Calculated properties

- trigonal SnZrTe4 (space group P-3m1, #164), under biaxial strain of +0.5% in the (0001) plane: vdW-DF-cx density of states within about 0.2 eV of the Fermi level 0.326 states/eV per atom